Computed values

According to r2SCAN meta-GGA, YPt5 (space group Cmmm) has a 4d orbital population per Y atom (occupied states) of 2.2, a mean energy of the filled yttrium 4d states measured from the Fermi level of -3.51 eV, a 5d orbital population per Pt atom (occupied states) of 9.0 and a mean energy of the filled platinum 5d states measured from the Fermi level of -3.12 eV.